DFT results

In-substituted GaSb (F-43m, 3.12% In occupancy on the Ga site, 5.5×10²⁰ cm⁻³), periodic neutral dopants, pristine r2SCAN+rVV10 cell
functional: r2SCAN
average linear lattice strain if the cell were allowed to relax: 0.215 %
doping-induced linear strain coefficient β (ε = βN): 3.91 Å3

GaN (P63mc) with Ti on 2.78% of the Ga sites (1.2×10²¹ cm⁻³), periodic array of neutral dopants, at the undoped r2SCAN lattice, site symmetry m
functional: r2SCAN
remark: not checked against measurements; another form is close in energy, and other methods may prefer it
average linear lattice strain if the cell were allowed to relax: 0.154 %
stress-free strain along c: 0.069 %
lattice strain perpendicular to the c axis upon cell relaxation: 0.197 %
doping-induced linear strain coefficient β (ε = βN): 1.26 Å3
calculated energy gap change attributable purely to doping-induced lattice strain: -0.027 eV

Zn2SnO4 (P4122) with Ge on 25% of the Sn sites (3.1×10²¹ cm⁻³), periodic array of neutral dopants, at the undoped r2SCAN lattice
functional: r2SCAN
remark: not checked against measurements
average linear lattice strain if the cell were allowed to relax: -0.841 %
stress-free strain along c: -0.940 %
lattice strain perpendicular to the c axis upon cell relaxation: -0.792 %
doping-induced linear strain coefficient β (ε = βN): -2.73 Å3
calculated energy gap change attributable purely to doping-induced lattice strain: 0.108 eV

ZnSe (F-43m) with Sb on 6.25% of the Se sites (1.4×10²¹ cm⁻³), periodic array of neutral dopants, at the undoped r2SCAN lattice
functional: r2SCAN
remark: not checked against measurements
average linear lattice strain if the cell were allowed to relax: 0.488 %
doping-induced linear strain coefficient β (ε = βN): 3.55 Å3
calculated energy gap change attributable purely to doping-induced lattice strain: -0.063 eV

InSb (F-43m) with Cd on 1.56% of the In sites (2.3×10²⁰ cm⁻³), periodic array of neutral dopants, at the undoped r2SCAN+rVV10 lattice
functional: r2SCAN
remark: not checked against measurements
average linear lattice strain if the cell were allowed to relax: -0.031 %
doping-induced linear strain coefficient β (ε = βN): -1.37 Å3
calculated energy gap change attributable purely to doping-induced lattice strain: 0.006 eV

hexagonal GaN (P63mc) with Zr substituting for 2.78% of the Ga atoms (1.2×10²¹ cm⁻³), periodic dopants in the neutral charge state, lattice vectors of the r2SCAN-relaxed undoped host
functional: r2SCAN
remark: not checked against measurements
average linear lattice strain if the cell were allowed to relax: 0.516 %
stress-free strain along c: 0.469 %
lattice strain perpendicular to the c axis upon cell relaxation: 0.539 %
doping-induced linear strain coefficient β (ε = βN): 4.23 Å3
calculated energy gap change attributable purely to doping-induced lattice strain: -0.102 eV

BP (F-43m) with Te on 3.12% of the P sites (1.3×10²¹ cm⁻³), periodic array of neutral dopants, at the undoped r2SCAN lattice
functional: r2SCAN
remark: not checked against measurements
average linear lattice strain if the cell were allowed to relax: 0.482 %
doping-induced linear strain coefficient β (ε = βN): 3.60 Å3
calculated energy gap change attributable purely to doping-induced lattice strain: 0.020 eV

Zn$_2$SnO$_4$ (P$_{4122}$) with substitutional Zr_Sn on 6.25% of Sn sites, 7.7×10²⁰ /cm³, periodic dopants in the neutral charge state, lattice vectors of the r2SCAN-relaxed undoped host
functional: r2SCAN
remark: not checked against measurements
average linear lattice strain if the cell were allowed to relax: 0.043 %
stress-free strain along c: 0.021 %
lattice strain perpendicular to the c axis upon cell relaxation: 0.055 %
doping-induced linear strain coefficient β (ε = βN): 0.56 Å3
calculated energy gap change attributable purely to doping-induced lattice strain: -0.005 eV